Computed values

gas-phase reaction Rh(allyl)(cod) → Rh(allyl) + cod, cod: 1,5-cyclooctadiene by PBE0-D3(BJ) → closest Rh···C distance to the leaving ligand in the undissociated reactant 2.136 Å, max. Rh-C bond length, leaving ligand in reactant 2.157 Å, total Wiberg-Mayer bond order to the dissociating ligand 1.74, atoms-in-molecules (AIM) charge on the leaving ligand in the reactant -0.14 e, electronic bond dissociation energy without fragment relaxation 402 kJ mol⁻¹
gas-phase reaction Rh(allyl)(C2H4)2 → Rh(C2H4)2 + allyl by PBE0-D3(BJ) → closest Rh···C distance to the leaving ligand in the undissociated reactant 2.133 Å, max. Rh-C bond length, leaving ligand in reactant 2.169 Å, total Wiberg-Mayer bond order to the dissociating ligand 1.21, atoms-in-molecules (AIM) charge on the leaving ligand in the reactant -0.17 e, electronic bond dissociation energy without fragment relaxation 352 kJ mol⁻¹
the gas-phase reaction RhCp(cod) → RhCp + cod, cod: 1,5-cyclooctadiene by PBE0-D3(BJ) → closest Rh···C distance to the leaving ligand in the undissociated reactant 2.097 Å, max. Rh-C bond length, leaving ligand in reactant 2.111 Å, total Wiberg-Mayer bond order to the dissociating ligand 2.04, atoms-in-molecules (AIM) charge on the leaving ligand in the reactant -0.21 e, electronic bond dissociation energy without fragment relaxation 498 kJ mol⁻¹
the gas-phase reaction Rh(MeCp)(cod) → Rh(MeCp) + cod, cod: 1,5-cyclooctadiene by PBE0-D3(BJ) → closest Rh···C distance to the leaving ligand in the undissociated reactant 2.097 Å, max. Rh-C bond length, leaving ligand in reactant 2.112 Å, total Wiberg-Mayer bond order to the dissociating ligand 2.03, atoms-in-molecules (AIM) charge on the leaving ligand in the reactant -0.23 e, electronic bond dissociation energy without fragment relaxation 503 kJ mol⁻¹